wurtzite-structure AlN with 16.7% of its cation sites occupied by Lu, (0001)-oriented film at 0% biaxial strain, single Al₄₀Lu₈N₄₈ special quasirandom structure
functional: r2SCAN+rVV10
remark: this method missed its lab check
electromechanical coupling kt²: 11.1 %

wurtzite Zn0.67Mg0.33O with Na on 4.17% of the cation sites and compensating vacancies on 2.08% of the O sites, stress-free, one quasi-random Zn30Mg16Na2O47 cell
functional: r2SCAN+rVV10
remark: not checked against measurements
electromechanical coupling kt²: 15.9 %

GaN (wurtzite), Be content 25% and Sn content 25% of cation sites, fully relaxed Ga₂₄Be₁₂Sn₁₂N₄₈ supercell, one special quasi-random structure
functional: DFT (r2SCAN)
remark: not checked against measurements
electromechanical coupling kt²: 2.8 %

Hf-doped wurtzite AlN with Hf on 18.8% of cation sites and charge-compensating vacancies on 6.25% of cation sites, fully relaxed Al₃₆Hf₉N₄₈ supercell, one special quasi-random structure
functional: r2SCAN+rVV10
remark: this method missed its lab check
electromechanical coupling kt²: 20.9 %

AlN (wurtzite), Zn content 8.33% and Ti content 8.33% of cation sites, (0001)-oriented film at -3% biaxial strain, single Al₄₀Zn₄Ti₄N₄₈ special quasirandom structure
functional: DFT (r2SCAN)
remark: the same calculation in r2SCAN+rVV10 missed its lab check
electromechanical coupling kt²: 2.7 %

wurtzite-structure AlN with 8.33% of its cation sites occupied by In, (0001)-oriented film at -3% biaxial strain, single Al₄₄In₄N₄₈ special quasirandom structure
functional: DFT (LDA)
remark: the same calculation in r2SCAN+rVV10 missed its lab check
electromechanical coupling kt²: 3.0 %

AlN (wurtzite), Mg content 16.7% and Zr content 16.7% of cation sites, (0001)-oriented film at +2% biaxial strain, single Al₃₂Mg₈Zr₈N₄₈ special quasirandom structure
functional: DFT (PBEsol)
remark: the same calculation in r2SCAN+rVV10 missed its lab check
electromechanical coupling kt²: 32.6 %

wurtzite-structure AlN with 33.3% of its cation sites occupied by Yb, fully relaxed Al₃₂Yb₁₆N₄₈ supercell, one special quasi-random structure
functional: DFT (r2SCAN)
remark: the same calculation in r2SCAN+rVV10 missed its lab check
electromechanical coupling kt²: 15.1 %

wurtzite-structure GaN with 16.7% of its cation sites occupied by Gd, (0001)-oriented film at +2% biaxial strain, single Ga₄₀Gd₈N₄₈ special quasirandom structure
functional: r2SCAN+rVV10
remark: not checked against measurements
electromechanical coupling kt²: 7.4 %

wurtzite AlN with a La cation site fraction of 25% and every dopant column along c fully occupied, σ = 0, Al₃₆La₁₂N₄₈ supercell
functional: r2SCAN+rVV10
remark: this method missed its lab check
electromechanical coupling kt²: 1.5 %

GaN (wurtzite), Ca content 8.33% and Zr content 8.33% of cation sites, (0001)-oriented film at -2% biaxial strain, single Ga₄₀Ca₄Zr₄N₄₈ special quasirandom structure
functional: DFT (r2SCAN)
remark: not checked against measurements
electromechanical coupling kt²: 1.3 %

AlN (wurtzite), Mg content 4.17% and Hf content 4.17% of cation sites, fully relaxed Al₄₄Mg₂Hf₂N₄₈ supercell, one special quasi-random structure
functional: r2SCAN+rVV10
remark: this method missed its lab check
electromechanical coupling kt²: 8.9 %